{"formula": "TiAs", "sg": "P63/mmc", "case": "+3% uniaxial strain along [11-20]", "xc": "r2SCAN", "EPC constant λ": 0.207, "conduction-electron mean free path at room temperature [nm]": 6.002}
{"formula": "tetragonal Li₂HgSiSe₄", "sg": "I4̄2m", "xc": "PET-OMAD-S+D3(BJ) (machine-learned potential)", "mean atomic volume [Å³/atom]": 22}